Computed values

A B–B defect pair (B_{C}–B_{C}) in 3C-SiC (3C polytype, charge +1, spin 1/2, about Cs symmetry, nucleus: Si with 3 C at 1.88 to 1.89 Å and 1 B at 1.96 Å, 1.96 Å from the atom with the most spin, mean of 2 alike) was studied in DD-PBE0 on HSE06 geometries (remark: probably depends on the cell's size; the isotropic part lacks core polarization), where its isotropic ²⁹Si hyperfine coupling a equals 10.5 MHz and its axial ²⁹Si hyperfine coupling b (A∥ = a + 2b) equals -4.02 MHz.